* AgGa3 (Cmmm): SevenNet-l3i5 (machine-learned potential) (remark: doubtful: it relaxed to a cell whose proportions differ from the given one's by over 8%) formation energy from the elements 0.05 eV atom⁻¹